Simulation summary

CaAg2Ga [R-3m], (10-10) surface, t_film = 3.9 Å
functional: r2SCAN
density of states N(E) averaged over approximately EF ± 0.2 eV: 0.444 states/eV per atom

Sc2Rh4ZnSn [R-3m], (10-10) surface, t_film = 3.8 Å
functional: PBEsol
density of states N(E) averaged over approximately EF ± 0.2 eV: 0.459 states/eV per atom

V2ZnN [R-3m]
functional: r2SCAN
density of states N(E) averaged over approximately EF ± 0.2 eV: 0.585 states/eV per atom
mean carrier speed at the Fermi energy: 3.260 10⁵ m/s

Hf3TiPd2 [P4mm], (110) surface, t_film = 6.8 Å
functional: HSE06
density of states N(E) averaged over approximately EF ± 0.2 eV: 0.557 states/eV per atom

Y2FeGa6, slab cut parallel to the (111) plane, thickness t ≈ 15 Å (ordered-cell indices), Zn substitution at the outermost Ga sites
functional: PBEsol
density of states N(E) averaged over approximately EF ± 0.2 eV: 0.646 states/eV per atom
DOS spin polarization near EF: -2.37 %
largest atomic spin magnetic moment: 1.937 μB

CaCu2Al [R3m], (11-20) surface, t_film = 6.3 Å
functional: rev-vdW-DF2
density of states N(E) averaged over approximately EF ± 0.2 eV: 0.500 states/eV per atom

MgPt2In, slab cut parallel to the (100) plane, t_film ≈ 8 Å, surface ∥ parent {110}_tet, Sn replacing the outermost In
functional: PBEsol
remark: doubtful
density of states N(E) averaged over approximately EF ± 0.2 eV: 0.348 states/eV per atom

TiW3 [Immm], (010) surface, t_film = 8.9 Å
functional: MS-B86bl
density of states N(E) averaged over approximately EF ± 0.2 eV: 0.948 states/eV per atom

Bi3Te4 [R-3m]
functional: HSE06+D3(BJ)
remark: doubtful
density of states N(E) averaged over approximately EF ± 0.2 eV: 0.416 states/eV per atom

Ti6C5, slab cut parallel to the (110) plane, t ≈ 9 Å, outermost Ti atoms replaced with Hf
functional: LDA
density of states N(E) averaged over approximately EF ± 0.2 eV: 0.437 states/eV per atom

Ag2Sn [I4/mmm], (100) surface, t_film = 3.6 Å
functional: HISS+SOC
remark: doubtful
density of states N(E) averaged over approximately EF ± 0.2 eV: 0.488 states/eV per atom

BaY2Ag3 [P4/mmm], (110) surface, t_film = 10.5 Å
functional: PBEsol
density of states N(E) averaged over approximately EF ± 0.2 eV: 0.853 states/eV per atom

AuCuSnBi [P3m1], (11-20) surface, t_film = 4.4 Å
functional: PBEsol
density of states N(E) averaged over approximately EF ± 0.2 eV: 0.488 states/eV per atom

SrAgAl2Si [Imm2]
functional: PBEsol
density of states N(E) averaged over approximately EF ± 0.2 eV: 0.218 states/eV per atom
G_Hill: 48.60 GPa
isotropic Young's modulus in the Voigt–Reuss–Hill (VRH) scheme: 118.7 GPa
Voigt-Reuss-Hill Poisson ratio ν_VRH: 0.222
longitudinal wave velocity of the polycrystalline aggregate: 5.462 km s⁻¹
polycrystalline transverse sound velocity: 3.266 km s⁻¹

Ba2Au6ZnGa [R-3m]
functional: HSE06
density of states N(E) averaged over approximately EF ± 0.2 eV: 0.380 states/eV per atom

Cr [Pm-3n], (001) surface, 6.2 Å film
functional: LDA
density of states N(E) averaged over approximately EF ± 0.2 eV: 1.227 states/eV per atom